| crystal | space group | system | theory | result |
|---|---|---|---|---|
| monoclinic calcium gold antimonide (Ca4AuSb3) | Cc, No. 9 | - | r2SCAN+rVV10 | volumetric mass density 5.26 g cm⁻³; energy above the convex hull of competing phases 37 meV atom⁻¹; atomisation energy per atom 3.71 eV per atom |
| monoclinic yttrium gallium molybdenum oxide (YGaMoO6) | P21/c, No. 14 | - | r2SCAN meta-GGA | volumetric mass density 4.32 g cm⁻³; energy above the convex hull of competing phases 60 meV atom⁻¹; atomisation energy per atom 5.91 eV per atom |
| CaNb4Pd2 | I4/mmm | - | r2SCAN meta-GGA | average volume per atom 18.8 Å3/atom |
| rhombohedral barium indium bismuth antimonide (BaIn2BiSb) | R-3m, No. 166 | - | r2SCAN+rVV10 | volumetric mass density 6.38 g cm⁻³; atomisation energy per atom 3.16 eV per atom; D(EF) 0.00 per eV per atom |
| NdRu2O5 | P2/c | - | r2SCAN meta-GGA | average volume per atom 14.2 Å3/atom |
| C28H2O2N28S12 | P-1 | - | HSE06+D3 | volumetric mass density 1.96 g cm⁻³; energy above the convex hull of competing phases 361 meV atom⁻¹ |
| orthorhombic lithium vanadium molybdenum nitride (LiVMo2N4) | Pnnm, No. 58 | double counting: following, bands: r2scan, kelvin: 600 | r2SCAN+DMFT at 600 K, paramagnetic | DMFT spectral gap in the paramagnetic state 0.0 eV; largest instantaneous local magnetic moment along one axis from DMFT 2.13 Bohr magnetons |
| Li2AuSiO4 | C2/c | - | r2SCAN meta-GGA | net magnetization 0.00 μB/atom |
| trigonal Nb-V-Mn compound Nb4V3Mn11 | P-3m1, No. 164 | (0001) slab | r2SCAN meta-GGA | surface formation energy 2.12 J m⁻² |
| orthorhombic indium tin telluride (In2SnTe) | Pmma, No. 51 | start: HSE06 | G0W0 from HSE06 with spin-orbit coupling | G₀W₀ margin of the topological class 0.29 eV; signed inversion gap at the G0W0 level (negative when bands are inverted) -0.93 eV; lasting inversion energy from one-shot GW -0.29 eV |
| rhombohedral SrCa5Mn2As2F10 | R-3m, No. 166 | - | r2SCAN+U | average volume per atom 16.4 Å3/atom |
| monoclinic iron molybdenum sulfide (FeMo3S8) | Pm, No. 6 | - | r2SCAN meta-GGA | average volume per atom 18.7 Å3/atom |
| cubic Zr-Os-Zn compound Zr3Os4Zn | Im-3m, No. 229 | - | r2SCAN meta-GGA | average volume per atom 16.5 Å3/atom |
| monoclinic tantalum tungsten sulfide (TaWS5) | P21/m, No. 11 | no spin | r2SCAN+rVV10 | formation energy -0.91 eV per atom |
| hexagonal lanthanum copper antimonide (LaCu3Sb2) | P6/mmm, No. 191 | - | r2SCAN+rVV10 | formation energy -0.19 eV per atom |
| hexagonal lead sulfide (Pb2S) | P63/mmc, No. 194 | - | r2SCAN+rVV10 | formation energy -0.21 eV per atom |
| tetragonal LiTh3SbO5 | P4/nmm, No. 129 | - | r2SCAN meta-GGA | volumetric mass density 8.97 g cm⁻³; energy above the convex hull of competing phases 10 meV atom⁻¹; atomisation energy per atom 6.99 eV per atom |
| CoMnN | P4/mmm | - | r2SCAN meta-GGA | average volume per atom 10.3 Å3/atom |
| triclinic CaCoCrWSe6 | P1, No. 1 | - | r2SCAN meta-GGA | formation energy -0.84 eV per atom |
| triclinic bismuth tantalum oxide (Bi3TaO8) | P-1, No. 2 | (100) slab | r2SCAN meta-GGA | surface formation energy 0.64 J m⁻² |
| BaCuFeF6 | P21/c | - | r2SCAN+U | average volume per atom 14.4 Å3/atom |
| orthorhombic zinc nickel sulfide (ZnNi3S4) | Pca21, No. 29 | - | r2SCAN+rVV10 | average volume per atom 15.9 Å3/atom |
| triclinic mercury tungsten iodide (HgWI6) | P-1, No. 2 | - | r2SCAN+rVV10 | average volume per atom 41.0 Å3/atom |
| monoclinic Cs7(CN)Br6 | Cm, No. 8 | - | HSE06 hybrid DFT | calculated smallest valence-to-conduction band separation at the same k-point 5.72 eV |
| double perovskite Ca2FeOsO6 | P21/c | - | r2SCAN+U | spontaneous magnetization 0.20 T |
| Co2N | Pnnm | - | r2SCAN meta-GGA | formation energy 0.19 eV per atom |
| triclinic nickel chromium niobium oxide (Ni3Cr4NbO12) | P1, No. 1 | - | r2SCAN+U | formation energy -2.07 eV per atom |
| tetragonal Mn-Ru-Ga compound MnRuGa | I-4m2, No. 119 | - | r2SCAN meta-GGA | volumetric mass density 7.60 g cm⁻³; energy above the convex hull of competing phases 350 meV atom⁻¹; atomisation energy per atom 4.10 eV per atom; D(EF) 0.36 per eV per atom |
| triclinic AgCu2AsO4 | P-1, No. 2 | - | r2SCAN+rVV10 | volumetric mass density 6.14 g cm⁻³; energy above the convex hull of competing phases 128 meV atom⁻¹; atomisation energy per atom 4.02 eV per atom; D(EF) 0.19 per eV per atom |
| triclinic B2O2S | P1, No. 1 | - | r2SCAN meta-GGA | net magnetization 0.00 μB/atom |
| Ca2SnSiTe6 | P-1 | - | r2SCAN meta-GGA | average volume per atom 34.7 Å3/atom |
| L12 Ni3Pt | - | - | r2SCAN meta-GGA | formation energy -0.09 eV per atom |